DFT results

At the DFT-r2SCAN level, PdSeO3 (space group Pnma) shows a phonon free energy at 50 K of 66 meV/atom, a phonon free energy at 100 K of 64 meV/atom, a phonon free energy at 200 K of 53 meV/atom, a phonon free energy at 298 K of 34 meV/atom, a phonon free energy at 600 K of -59 meV/atom and a phonon free energy at 1000 K of -237 meV/atom.

According to DFT-r2SCAN, IrAuS2 (space group R-3m) has a phonon free energy at 50 K of 44 meV/atom, a phonon free energy at 100 K of 40 meV/atom, a phonon free energy at 200 K of 23 meV/atom, a phonon free energy at 298 K of -3 meV/atom, a phonon free energy at 600 K of -124 meV/atom and a phonon free energy at 1000 K of -342 meV/atom.

According to DFT-r2SCAN, Cu2BaO3 (space group Cmmm) has a phonon free energy at 50 K of 50 meV/atom, a phonon free energy at 100 K of 48 meV/atom, a phonon free energy at 200 K of 35 meV/atom, a phonon free energy at 298 K of 12 meV/atom, a phonon free energy at 600 K of -94 meV/atom and a phonon free energy at 1000 K of -293 meV/atom.

At the DFT-r2SCAN level, NbBa3KO6 (space group R-3c) shows a phonon free energy at 50 K of 47 meV/atom, a phonon free energy at 100 K of 44 meV/atom, a phonon free energy at 200 K of 29 meV/atom, a phonon free energy at 298 K of 5 meV/atom, a phonon free energy at 600 K of -107 meV/atom and a phonon free energy at 1000 K of -314 meV/atom.